First-principles data

AgLiMnAsTe4 [I-4] | PET-OMat-S (machine-learned potential) | G_Hill: 6.34 GPa | Hill-averaged Young's modulus: 17.79 GPa | frequency of the highest optical mode at Γ in the computed cell: 318.9 cm⁻¹ | Hill-averaged Poisson ratio: 0.402 | longitudinal sound speed in the polycrystalline material: 2.796 km/s | polycrystalline transverse sound velocity: 1.131 km/s
orthorhombic Fe3Co3Ni2 [Fmmm, #69] | EAM (force field) | G_Hill: 52.19 GPa | Hill-averaged Young's modulus: 140.5 GPa | Hill-averaged Poisson ratio: 0.346 | longitudinal sound speed in the polycrystalline material: 5.105 km/s | polycrystalline transverse sound velocity: 2.475 km/s | θD^el: 369.6 K
orthorhombic In3B2PAs4 [Imm2, #44] | PET-OMat-S (machine-learned potential) | G_Hill: 27.96 GPa | Hill-averaged Young's modulus: 74.03 GPa | Hill-averaged Poisson ratio: 0.324 | Vickers hardness (empirical model): 4.221 GPa | longitudinal sound speed in the polycrystalline material: 4.508 km/s | polycrystalline transverse sound velocity: 2.300 km/s
FeCo4Ir7 [P2/m] | PET-OMat-S (machine-learned potential) | G_Hill: 148.4 GPa | Hill-averaged Young's modulus: 362.6 GPa | frequency of the highest optical mode at Γ in the computed cell: 243.2 cm⁻¹ | E_mix (ref. Fe5Ir7 and Co5Ir7, both Cmmm): -3.545 meV atom⁻¹ | Hill-averaged Poisson ratio: 0.222 | longitudinal sound speed in the polycrystalline material: 4.899 km/s
trigonal Pt7Ag2 [P-31m, #162] | PET-MAD-S 1.6 (machine-learned potential) | G_Hill: 49.51 GPa | Hill-averaged Young's modulus: 137.1 GPa | second-order elastic constant C11: 307.3 GPa | second-order elastic constant C12: 166.2 GPa | second-order elastic constant C13: 145.2 GPa | second-order elastic constant C33: 256.5 GPa
rhombohedral CoRh2Se3S [R-3m, #166] | DFT-PBEsol | G_Hill: 40.33 GPa | Hill-averaged Young's modulus: 110.1 GPa | frequency of the highest optical mode at Γ in the computed cell: 373.6 cm⁻¹ | E_mix (ref. CoRh2S4 and CoRh2Se4, both Fd-3m): 9.117 meV atom⁻¹ | Hill-averaged Poisson ratio: 0.365 | longitudinal sound speed in the polycrystalline material: 5.091 km/s
orthorhombic KSnH [Ama2, #40] | PET-OMat-S+D3(BJ) (machine-learned potential) | G_Hill: 8.90 GPa | Hill-averaged Young's modulus: 22.52 GPa | Hill-averaged Poisson ratio: 0.266 | longitudinal sound speed in the polycrystalline material: 2.901 km/s | polycrystalline transverse sound velocity: 1.639 km/s | θD^el: 181.9 K
orthorhombic ScGaAlP3 [C222, #21] | PET-OMAD-S (machine-learned potential) | G_Hill: 19.99 GPa | Hill-averaged Young's modulus: 55.11 GPa | frequency of the highest optical mode at Γ in the computed cell: 395.2 cm⁻¹ | E_mix (ref. Ga2AlP3 and Sc2AlP3, both C222): 39.53 meV atom⁻¹ | Hill-averaged Poisson ratio: 0.378 | longitudinal sound speed in the polycrystalline material: 5.883 km/s
orthorhombic CsRbBr2F2 [Cmcm, #63] | DFT-HSE06 | G_Hill: 6.53 GPa | Hill-averaged Young's modulus: 17.43 GPa | E_mix (ref. RbBrF and CsBrF, both I4/mmm): 6.122 meV atom⁻¹ | Hill-averaged Poisson ratio: 0.335 | longitudinal sound speed in the polycrystalline material: 2.608 km/s | polycrystalline transverse sound velocity: 1.300 km/s
orthorhombic HfPdGe [Pnma, #62] | DFT-r2SCAN | G_Hill: 84.20 GPa | Hill-averaged Young's modulus: 216.5 GPa | Hill-averaged Poisson ratio: 0.285 | longitudinal sound speed in the polycrystalline material: 4.873 km/s | polycrystalline transverse sound velocity: 2.671 km/s | θD^el: 346.4 K
monoclinic Mg2PdAu8 [C2/m, #12] | EAM (force field) | G_Hill: 24.84 GPa | Hill-averaged Young's modulus: 70.21 GPa | Hill-averaged Poisson ratio: 0.413 | longitudinal sound speed in the polycrystalline material: 3.328 km/s | polycrystalline transverse sound velocity: 1.281 km/s | θD^el: 167.4 K
tetragonal K2TeBr4 [I4/mmm, #139] | DFT-PBEsol | G_Hill: 5.84 GPa | Hill-averaged Young's modulus: 14.88 GPa | second-order elastic constant C11: 28.02 GPa | second-order elastic constant C12: 6.45 GPa | second-order elastic constant C13: 4.00 GPa | second-order elastic constant C33: 17.09 GPa